Simulation summary

Task: estimate the HSE result for tetragonal cesium zinc bismuth arsenide CsZn4Bi2As [P4/mmm, #123].
Answer: density of states within about 0.2 eV of the Fermi level 0.128 states/eV per atom

Task: estimate the r²SCAN+rVV10 result for tetragonal zirconium nickel copper silicide ZrNiCuSi2 [I-4m2, #119].
Answer: density of states within about 0.2 eV of the Fermi level 0.259 states/eV per atom

Task: estimate the optB88-vdW result for orthorhombic Al-Co compound AlCo [Pnma, #62].
Answer: density of states within about 0.2 eV of the Fermi level 0.880 states/eV per atom

Task: estimate the rMS-RPBEl result for rhombohedral Nb-Ru-In compound Nb3Ru4In [R-3m, #166] ((0001) biaxial strain, ε = +0.75%).
Answer: density of states within about 0.2 eV of the Fermi level 1.063 states/eV per atom